1. amorphous InGaZnO4, O atom (bonded to 3 In and 1 Ga; 2.78 Å from the defect) at interstitial H (charge +1; as a hydroxyl; nearest metals In at 2.6 Å, In at 2.6 Å, In at 2.8 Å, Ga at 3.3 Å and In at 3.3 Å): HSE06 on r2SCAN geometries (remark: such values missed their lab check; a learned potential made the glass) oxygen-17 quadrupolar coupling C_Q 2.15 MHz